First-principles data

compound & case & functional & remark & result \\
\hline
the reaction H2O* → OH* + H* on Mo(110) precovered with 2.7 CH2CHCH2 per nm² & 1.12 nm² cell & harmonic transition-state theory on optB88-vdW//rev-vdW-DF2 & the same calculation in rev-vdW-DF2 missed its lab check on clean surfaces' barriers & decadic logarithm of the forward rate coefficient in s⁻¹ at 200 °C 10.2; decadic logarithm of the forward rate coefficient in s⁻¹ at 300 °C 10.6; decadic logarithm of the forward rate coefficient in s⁻¹ at 400 °C 10.9; 300 °C reverse rate constant per site at unit coverages, log10(k/s⁻¹) -1.6 \\
step *Ru(acac)3 + *O → *Ru(CH3C(O)CHC(CH2)O)(acac)2 + *OH on the (10-15) facet of ruthenium & acac: acetylacetonate & harmonic transition-state theory on RPBE//rev-vdW-DF2 & - & base-10 logarithm of the per-site forward rate constant in s⁻¹ at 200 °C and unit coverages -6.9; base-10 logarithm of the per-site forward rate constant in s⁻¹ at 300 °C and unit coverages -3.7; base-10 logarithm of the per-site forward rate constant in s⁻¹ at 400 °C and unit coverages -1.5; 300 °C reverse rate constant per site at unit coverages, log10(k/s⁻¹) -2.8 \\
elementary step *SiH2F → *SiHF + *H on tetragonal-phase MoSi2(110) with mixed Mo/Si termination & - & harmonic transition-state theory on r²SCAN+rVV10//rev-vdW-DF2 & the same calculation in rev-vdW-DF2 missed its lab check on barriers & decadic logarithm of the forward rate coefficient in s⁻¹ at 200 °C 10.0; decadic logarithm of the forward rate coefficient in s⁻¹ at 300 °C 10.6; decadic logarithm of the forward rate coefficient in s⁻¹ at 400 °C 11.0; 300 °C reverse rate constant per site at unit coverages, log10(k/s⁻¹) 8.6 \\
cyclo[C(CH2CH3)(SiI3)CHCHCHCH]* → cyclo[C(CH2CH3)(SiI2)CHCHCHCH]* + I* on δ-Ni2Si(100) with Ni termination, lattice axes ordered b < a < c & - & harmonic transition-state theory on optB88-vdW//rev-vdW-DF2 & the same calculation in rev-vdW-DF2 missed its lab check on barriers & decadic logarithm of the forward rate coefficient in s⁻¹ at 200 °C 8.6; decadic logarithm of the forward rate coefficient in s⁻¹ at 300 °C 9.2; decadic logarithm of the forward rate coefficient in s⁻¹ at 400 °C 9.7; 300 °C reverse rate constant per site at unit coverages, log10(k/s⁻¹) -12.7; log₁₀ of the surface reaction probability per collision from the gas phase at 300 °C 0.0 \\
elementary step AlH(CH3)2Br* + TiBr3* → Al(CH3)2Br* + TiHBr3* on Al-terminated Al3Ti(110) & - & harmonic transition-state theory on optB88-vdW//rev-vdW-DF2 & the same calculation in rev-vdW-DF2 missed its lab check on barriers; the program warned about an electronic state; the path may rise further; only an estimate, as no saddle converged; further bonds break past the saddle & base-10 logarithm of the per-site forward rate constant in s⁻¹ at 200 °C and unit coverages 6.9; base-10 logarithm of the per-site forward rate constant in s⁻¹ at 300 °C and unit coverages 7.9; base-10 logarithm of the per-site forward rate constant in s⁻¹ at 400 °C and unit coverages 8.7 \\
dissociation of adsorbed SiCl4 into SiCl3* and Cl* on Si-terminated Mo3Si(110) & - & harmonic transition-state theory on rev-vdW-DF2 & this method missed its lab check on barriers; DFT didn't follow the whole path & decadic logarithm of the forward rate coefficient in s⁻¹ at 200 °C 9.4; decadic logarithm of the forward rate coefficient in s⁻¹ at 300 °C 9.9; decadic logarithm of the forward rate coefficient in s⁻¹ at 400 °C 10.2; 300 °C reverse rate constant per site at unit coverages, log10(k/s⁻¹) -0.5; log₁₀ of the surface reaction probability per collision from the gas phase at 300 °C -2.4 \\
dissociation of adsorbed CH3CH into CH2CH* and H* on Si-terminated CoSi2(111) & - & harmonic transition-state theory on optB88-vdW//rev-vdW-DF2 & the same calculation in rev-vdW-DF2 missed its lab check on barriers & decadic logarithm of the forward rate coefficient in s⁻¹ at 200 °C 1.4; decadic logarithm of the forward rate coefficient in s⁻¹ at 300 °C 3.4; decadic logarithm of the forward rate coefficient in s⁻¹ at 400 °C 4.8; 300 °C reverse rate constant per site at unit coverages, log10(k/s⁻¹) 3.9 \\
WF6* + Si* -> WF5* + SiF* step on the Si-terminated tetragonal WSi2(112) slab & - & harmonic transition-state theory on RPBE//rev-vdW-DF2 & DFT didn't follow the whole path & base-10 logarithm of the per-site forward rate constant in s⁻¹ at 200 °C and unit coverages 1.9; base-10 logarithm of the per-site forward rate constant in s⁻¹ at 300 °C and unit coverages 3.7; base-10 logarithm of the per-site forward rate constant in s⁻¹ at 400 °C and unit coverages 5.0 \\